Computed values

Compound  Functional  Remark  Result
Pm-3m LuPd(111) on C2/m BiSe2(100)  r²SCAN+rVV10  this method failed a lab check: work of separation  work of separation per unit area 3.35 J/m^2
orthorhombic ZrPtGe(001)/trigonal SnSe2(0001)  r²SCAN+rVV10  -  minimum distance across the interface d_min 2.37 Å; interfacial dipole -0.925 eV
cubic LaH2(111)/cubic PbTe(111)  r²SCAN+rVV10  -  minimum distance across the interface d_min 3.19 Å; interfacial dipole -0.677 eV
cubic LaPd3(100)/tetragonal TaMoN(001)  r²SCAN+rVV10  -  work of separation per unit area 2.29 J/m^2; minimum distance across the interface d_min 2.23 Å; contact potential difference Φ(LaPd3) − Φ(TaMoN) 2.15 eV
P42/mnm TaO2(101) on Fm-3m Au(111), fit 2  r²SCAN+rVV10  -  work of separation per unit area 1.73 J/m^2; minimum distance across the interface d_min 2.84 Å; contact potential difference Φ(TaO2) − Φ(Au) -2.04 eV
P63/mmc Sc2O2S(0001) on R-3m RbNdSe2(10-14)  r²SCAN+rVV10 with HSE06 band edges  4f levels left out  valence-band edge of Sc2O2S above that of RbNdSe2 -0.689 eV; conduction-band edge of Sc2O2S above that of RbNdSe2 0.0452 eV
Fm-3m Ag(111) on C2/c Nb2O5(100)  r²SCAN+rVV10  -  minimum distance across the interface d_min 2.38 Å; interfacial dipole -0.253 eV
amorphous Nd0.7Al0.3O1.5 on 4H-SiC  r²SCAN with hybrid band edges  a learned potential made the glass; this method failed a lab check: barrier for electrons; 4f levels left out  conduction band offset (CBO, barrier for electrons) 0.657 eV
rhombohedral RbLaSe2(10-14) covered by fcc Au(111), fit 2  r²SCAN+rVV10 with HSE06 band edges  this method failed a lab check: a barrier's change between two metals on one substrate  n-type Schottky barrier 1.37 eV; p-type Schottky barrier 1.50 eV
monoclinic Ni3Sn4(20-1)/hexagonal NbAu2(11-20)  r²SCAN+rVV10  -  work of separation per unit area 2.78 J/m^2; minimum distance across the interface d_min 2.54 Å; contact potential difference Φ(Ni3Sn4) − Φ(NbAu2) -0.748 eV
monolayer PtSe2 stacked on monolayer Mo0.75W0.25Te2  r²SCAN+rVV10 with HSE06 band edges  this method failed a lab check: barrier for holes  valence-band edge of Mo0.75W0.25Te2 above that of PtSe2 0.699 eV
Pnma ScAlO3(100) on P3221 SiO2(10-11), fit 2  r²SCAN+rVV10  -  minimum distance across the interface d_min 1.61 Å